DFT results

| formula | symmetry | method | remark | result |
|---|---|---|---|---|
| LaTi₂Si₄ | I4/mmm, tetragonal | SCAN | doubtful: it includes the strain energy of another functional's geometry | enthalpy of formation -0.49 eV per atom |
| Mo4IrPt3 | Amm2 | PET-OMat-S (machine-learned potential) | - | lowest q = 0 optical phonon frequency ν_opt (minus sign if imaginary) 92.81 cm^-1 |